crystal	symmetry	system	method	remark	result
SnGe₉Si₂	Cm	-	r2SCAN	-	lattice constant a 13.37 Å; lattice constant b 4.031 Å; lattice constant c 11.43 Å
La₂Cu₂Ga	P4/mbm	point defect Ge_Ga, substituted fraction x = 1/6	r2SCAN	-	lattice constant a 7.616 Å; lattice constant c 3.945 Å; mean distance from the doped site to its 12 nearest neighbours 3.297 Å; change in volume per atom -0.179 %
AgSnBi	F4̄3m	point defect Au_Ag, 12.5% Au substitution	r2SCAN	-	lattice constant a 6.903 Å; mean distance from the doped site to its 8 nearest neighbours 2.974 Å; change in volume per atom -0.061 %
perovskite YGaO₃	Pnma	-	HSE06	-	lattice constant a 5.535 Å; lattice constant b 7.546 Å; lattice constant c 5.252 Å; density 6.258 g/cm³; mean distance to the nearest neighbour 2.031 Å; mean distance from Ga to its 6 nearest neighbours 1.991 Å
MgWRh₆	P4/mmm	point defect Ca_Mg, substituted fraction x = 1/4	r2SCAN	-	lattice constant a 5.469 Å; lattice constant c 3.827 Å; mean distance from the doped site to its 12 nearest neighbours 2.805 Å; change in volume per atom 1.399 %
ScSb₅Se₆Te₃	-	two-dimensional crystal	r2SCAN	-	lattice constant a 4.086 Å; lattice constant b 21.36 Å; height between the outermost atoms 7.016 Å
Ta₂O₅	Pmmn	point defect As_O (site 1 of 3), 10% As substitution	r2SCAN	-	lattice constant a 3.831 Å; lattice constant b 14.32 Å; lattice constant c 3.858 Å; mean distance from the doped site to its 2 nearest neighbours 2.535 Å; change in volume per atom 9.417 %
CsCl-type CoGa	-	point defect Zr_Ga, substituted fraction x = 1/16	r2SCAN	-	lattice constant a 2.876 Å; mean distance from the doped site to its 8 nearest neighbours 2.558 Å
Ca₃V₂O₈	C2/m	point defect K_Ca (site 1 of 2), 8.33% K substitution	PBEsol	-	lattice constant a 9.991 Å; lattice constant b 5.486 Å; lattice constant c 6.785 Å; mean distance from the doped site to its 6 nearest neighbours 2.678 Å; change in volume per atom 1.994 %
MgCd2HgS4	I-42m	Ag substituting for Mg, 1 in 4	r2SCAN	-	lattice constant a 5.797 Å; lattice constant c 11.82 Å; mean distance from the doped site to its 4 nearest neighbours 2.500 Å; change in volume per atom 0.101 %
GdCo3Ga2	P6/mmm	-	PBEsol	doubtful	lattice constant a 8.862 Å; lattice constant c 3.785 Å
CeY₂In₃	P4/mmm	-	PBEsol	doubtful: a reported test of magnetic order or of stability may not show what is said of it	lattice constant a 3.431 Å; lattice constant c 13.04 Å
Cs₂AsBr₅	I4mm	point defect Ba_Cs, substituted fraction x = 1/8	r2SCAN	-	lattice constant a 7.951 Å; lattice constant c 9.847 Å; mean distance from the doped site to its 10 nearest neighbours 3.589 Å; change in volume per atom -3.441 %
L12 TiPd₃	-	point defect Pt_Ti, substituted fraction x = 1/8	r2SCAN	-	lattice constant a 3.903 Å; mean distance from the doped site to its 12 nearest neighbours 2.796 Å; change in volume per atom 0.364 %
Ga3Al2P5	C2	Sb substituting for P (site 3 of 3), 1 in 15	r2SCAN	-	lattice constant a 12.31 Å; lattice constant b 5.506 Å; lattice constant c 8.705 Å; mean distance from the doped site to its 4 nearest neighbours 2.575 Å; change in volume per atom 2.388 %
CoS₂O₆F₂	P3̄	-	r²SCAN+rVV10	-	lattice constant a 4.942 Å; lattice constant c 6.659 Å
SnWMoS6	Cm	-	r²SCAN+D3(BJ)	-	lattice constant a 15.81 Å; lattice constant b 3.292 Å; lattice constant c 7.181 Å; density 5.556 g/cm³; mean distance to the nearest neighbour 2.433 Å; β of the conventional cell 109.1 °
Cu6GaO8	I4/mmm	Ni substituting for Cu, 1 in 12	r2SCAN	-	lattice constant a 6.340 Å; lattice constant c 8.993 Å; mean distance from the doped site to its 4 nearest neighbours 1.830 Å; change in volume per atom -0.672 %
Sc₅SiTe₅	P1̄	point defect P_Te (site 3 of 3), substituted fraction x = 1/15	r2SCAN	-	lattice constant a 5.772 Å; lattice constant b 7.092 Å; lattice constant c 8.139 Å; mean distance from the doped site to its 5 nearest neighbours 2.690 Å; change in volume per atom -1.472 %
Mg₃PdAl₃Ge₂	P6̄2m	point defect As_Ge, 16.7% As substitution	r2SCAN	-	lattice constant a 6.735 Å; lattice constant c 4.013 Å; mean distance from the doped site to its 9 nearest neighbours 2.810 Å; change in volume per atom -0.011 %
Bi₂In₂Sb₂Te₉	-	point defect Mg_Bi in a sheet, substituted fraction x = 1/4	PBEsol	-	lattice constant a 4.225 Å; lattice constant b 11.21 Å; height between the outermost atoms 7.418 Å; mean distance from the doped site to its 6 nearest neighbours 2.984 Å; change in area per atom -1.787 %
Nb5Fe	Cmmm	-	PBEsol	-	lattice constant a 4.545 Å; lattice constant b 13.39 Å; lattice constant c 3.196 Å; density 8.886 g/cm³; mean distance to the nearest neighbour 2.690 Å; shortest distance between two atoms 2.659 Å
Sc2BiS	R-3m	-	r2SCAN	-	lattice constant a 3.902 Å; lattice constant c 19.97 Å
TiWMo₂Co₁₂	P6̄m2	point defect Pb_Mo, substituted fraction x = 1/6	r2SCAN	-	lattice constant a 5.065 Å; lattice constant c 8.141 Å; mean distance from the doped site to its 12 nearest neighbours 2.610 Å; change in volume per atom 1.303 %